formula & system & functional & remark & lower limit of log10 of the uptake rate on TiN(100) over that on Si3N4 (150 °C) & lower limit of log10 of the uptake rate on TiN(100) over that on Si3N4 (250 °C) & lower limit of log10 of the uptake rate on TiN(100) over that on Si3N4 (350 °C) & upper limit of log10 of the uptake rate on TiN(100) over that on Si3N4 (150 °C) & upper limit of log10 of the uptake rate on TiN(100) over that on Si3N4 (250 °C) & upper limit of log10 of the uptake rate on TiN(100) over that on Si3N4 (350 °C) \\
\hline
uncovered TiN(100) vs. amorphous Si3N4 functionalized with NH2 at 4.3/nm² and NH at 4.3/nm² & initial uptake of tricarbonyl(trimethylenemethane)ruthenium after the inhibitor methanethiol (100 Pa; a layer with a one-molecule gap in each cell wherever it stays), gas-phase precursor at a pressure of 10 Pa & transition-state theory on rev-vdW-DF2//r2SCAN+rVV10 (no better than guessing on published processes) & this method missed its lab check on sticking probabilities; first steps on ideal surfaces, not a film's selectivity; one patch of a glass that a learned potential made; the limits are for a further step that takes 1 s or no time; the slab has a lower form; this approach missed its lab check on selectivity; uptake on TiN(100) is rough & -16.4 & -13.6 & -11.7 & -11.2 & -8.1 & -7.1 \\